DFT results

Ta2Nb2CN3 (I4/mmm), (001) in-plane biaxial strain of -1.5%
functional: r²SCAN
volume: 10.6 Å³/atom

Hg4SSeTe2 (P3m1), uniaxial strain ε = +2.4% along [0001]
functional: Stillinger-Weber (force field)
volume: 30.1 Å³/atom

NbMoWTiO8 (Pm)
functional: PET-OMat-S (machine-learned potential)
remark: doubtful: it relaxed to a cell whose proportions differ from the given one's by over 8%
volume: 12.1 Å³/atom

ThB12 (Fm-3m)
functional: LDA
volume: 8.1 Å³/atom